Simulation summary

At the HSE06@PBE level, Na₂HgO₂(100) (space group I4/mmm, #139) (6.9 Å thick film) shows a calculated bandgap energy of 2.4 eV.
At the rigid-ion Morse (force field) level, Mg₂Ti₃SnO₁₀ (space group Cm, #8) shows a cell volume per atom of 12 Å³/atom.
At the r2SCAN level, Au substituting for Pt in half-Heusler ScPtSb (space group F-43m) (1 in 8) shows a substitution energy of 2.2 eV.
At the HSEsol level, BaSrZn₂O₂S₂(010) (space group Amm2, #38) (3.9 Å thick film) shows a valence band maximum below the vacuum level of 5.9 eV.
According to rev-vdW-DF2, a two-dimensional crystal of Ge₂Bi₂Se₅ (space group P3̄m1, #164) (1 monolayer) has a valence band maximum below the vacuum level of 5.7 eV.
At the PBEsol level, a substitutional lead impurity at the aluminum site in B3 AlSb (12.5% Pb substitution) shows a calculated energy gap between occupied and unoccupied states of 0.000 eV.
According to PBE, Ga₃AlAs₄(112̄0) (space group P3m1, #156) (10.1 Å thick film) has a surface energy σ of 0.5 J m-2.
According to PBEsol, antifluorite Mg₂Sn (space group Fm3̄m, #225) (remark: doubtful) has a density of states within about 0.2 eV of the Fermi energy of 0.087 states/eV per atom.
At the PBE0@PBE level, GeSiO₄(010) (space group Cmmm, #65) (9.2 Å thick film) shows a calculated bandgap energy of 4.7 eV.
According to LDA, oP10-FeB₄(010) (10.5 Å thick film) has a density of states within about 0.2 eV of the Fermi energy of 0.305 states/eV per atom.
According to PBEsol, Ga₂AlAs₃(100) (space group Imm2, #44) (6.0 Å thick film) has a valence band maximum below the vacuum level of 5.1 eV.
According to PBE, W₂Nb₂AsP₃ (space group Fmm2, #42) has a density of states within about 0.4 eV of the Fermi energy of 0.392 states/eV per atom.